First-principles data

crystal; system; theory; remark; product bond length r(C–Si) for the newly formed bond [Å]
bare β-Si3N4(0001); "reaction AlMe2* → AlMe* + Me* (further dissociation; following AlMe3 → AlMe2* + Me*; the grafted Al is bonded to three N and one Si of the surface), 1.50 nm² cell"; r2SCAN+rVV10; "a ligand had already left the adsorbed group, unlike in the equation; the starting fragment isn't quite the equation's"; 1.87